- BaNi₂As₂ (C2/m, no. 12), biaxially strained by +2.4% in the (001) plane: DFT-PBE density of states within about 0.2 eV of the Fermi level 0.714 states/eV per atom
- RuTiCN (P63mc), at 6 GPa: vdW-DF-cx density of states within about 0.2 eV of the Fermi level 0.445 states/eV per atom
- HfTi₂V₂N₅ (R3m, no. 160), biaxially strained by +1.6% in the (0001) plane: TPSS density of states within about 0.2 eV of the Fermi level 0.629 states/eV per atom
- YAl₂Ge₂ (P-3m1, no. 164): WC density of states within about 0.2 eV of the Fermi level 0.307 states/eV per atom
- MgRuP₂ (R3m, no. 160): revPBE density of states within about 0.2 eV of the Fermi level 0.873 states/eV per atom, mean Fermi velocity 3.353 10⁵ m/s
- silicon carbide (P3m1, no. 156), under 0.5 GPa: DFT (LDA) density of states within about 0.2 eV of the Fermi level 0.192 states/eV per atom
- YMoSi (P4/nmm, no. 129): DFT-PBE density of states within about 0.2 eV of the Fermi level 0.769 states/eV per atom
- ordered Hf₀.₅Zr₀.₅N (P-3m1, no. 164), +1.5% uniaxial deformation along [11-20], cell otherwise fixed: DFT-PBEsol density of states within about 0.2 eV of the Fermi level 0.274 states/eV per atom
- C15 ZrW₂, -3.6% biaxial strain parallel to (001), zero out-of-plane strain: DFT-PBE density of states within about 0.2 eV of the Fermi level 0.451 states/eV per atom, energy relative to the unstrained cell 78.02 meV/atom, mean in-plane stress, positive in tension -20.11 GPa
- Ge2SbGaTe5 (P3m1), at 1 GPa: DFT (LDA) density of states within about 0.2 eV of the Fermi level 0.259 states/eV per atom
- Hf4CN3 (I4/mmm), at 8 GPa: DFT-r2SCAN density of states within about 0.2 eV of the Fermi level 0.238 states/eV per atom
- Si₅CGe₄ (I-4m2, no. 119): DFT-PBE density of states within about 0.2 eV of the Fermi level 0.069 states/eV per atom
- AlSi2O6 (C222), -3% biaxial strain in the (001) plane: DFT-PBEsol density of states within about 0.2 eV of the Fermi level 0.676 states/eV per atom, energy relative to the unstrained cell 7.121 meV/atom, mean in-plane stress, positive in tension -2.328 GPa
- Hf₃Te₄ (R-3m, no. 166): PBE+D3(BJ) density of states within about 0.2 eV of the Fermi level 0.780 states/eV per atom
- trinickel silicide (Pm-3m, no. 221): DFT (LDA) (remark: doubtful) density of states within about 0.2 eV of the Fermi level 0.428 states/eV per atom
- Cr₃C₂N (P-62m, no. 189): SCAN (remark: doubtful) density of states within about 0.2 eV of the Fermi level 0.383 states/eV per atom
- SnReS₂Te₂ (P-6m2, no. 187): PBE+D3(BJ) density of states within about 0.2 eV of the Fermi level 0.514 states/eV per atom, spin polarisation near the Fermi level 12.15 %, largest spin moment on one atom 0.344 μB
- Fe₆PtGa (P4/mmm, no. 123): PBE+rVV10L density of states within about 0.2 eV of the Fermi level 0.868 states/eV per atom, spin polarisation near the Fermi level -44.98 %, largest spin moment on one atom 2.580 μB
- NiCuSe₂S₂ (P2/m, no. 10): LDA (VWN) density of states within about 0.2 eV of the Fermi level 0.540 states/eV per atom
- PbSnS2 (R3m), on the lattice of PbHgS2: DFT-PBE density of states within about 0.2 eV of the Fermi level 0.195 states/eV per atom, mean Fermi velocity 2.996 10⁵ m/s
- lanthanum monotelluride (Fm-3m, no. 225), in the unit cell of LaSe: AM05 density of states within about 0.2 eV of the Fermi level 0.558 states/eV per atom, mean Fermi velocity 7.599 10⁵ m/s
- Li₃In (Fm-3m, no. 225), uniaxially strained by +3% along [110]: LAK density of states within about 0.2 eV of the Fermi level 0.372 states/eV per atom, mean Fermi velocity 9.152 10⁵ m/s
- AgSn (P3m1): DFT-r2SCAN (remark: doubtful) density of states within about 0.2 eV of the Fermi level 0.411 states/eV per atom, mean Fermi velocity 9.519 10⁵ m/s
- HfPtSi₂ (Pmn2₁, no. 31): r²SCAN+rVV10 density of states within about 0.2 eV of the Fermi level 0.274 states/eV per atom
- TaAl (R-3m, no. 166): DFT-r2SCAN density of states within about 0.2 eV of the Fermi level 0.578 states/eV per atom
- LiAg₂Bi (Fm-3m, no. 225): DFT (LDA) (remark: doubtful) density of states within about 0.2 eV of the Fermi level 0.174 states/eV per atom
- NiAuPd2In2 (P3m1): rSCAN density of states within about 0.2 eV of the Fermi level 0.409 states/eV per atom
- TbCuIn (P-62m, no. 189): DFT-r2SCAN (remark: doubtful: the run may have ended in a false, metastable or unconverged electronic or spin state) density of states within about 0.2 eV of the Fermi level 1.959 states/eV per atom, spin polarisation near the Fermi level -80.81 %, largest spin moment on one atom 6.030 μB
- beryllium (Im-3m, no. 229): DFT-PBE (remark: doubtful) density of states within about 0.2 eV of the Fermi level 0.123 states/eV per atom
- La₃Ag₃Si₂Ge (P-6, no. 174): DFT (LDA) (remark: doubtful) density of states within about 0.2 eV of the Fermi level 0.174 states/eV per atom
- L10 NiFe (P4/mmm, no. 123), uniaxially strained by +1.6% along [001]: r²SCAN+rVV10 density of states within about 0.2 eV of the Fermi level 0.576 states/eV per atom, mean Fermi velocity 5.439 10⁵ m/s, spin polarisation near the Fermi level -55.68 %, largest spin moment on one atom 2.903 μB, energy relative to the unstrained cell 1.469 meV/atom, uniaxial stress, positive in tension 3.279 GPa; vs expt.: unstrained Fe0.5Ni0.5 (alloy, Fm-3m): ordered moment 2.6 μB (for Fe, neutron diffraction and magnetometry)
- SrZn₂N₂ (P2/m, no. 10), uniaxially strained by +0.8% along [100]: LAK density of states within about 0.2 eV of the Fermi level 0.156 states/eV per atom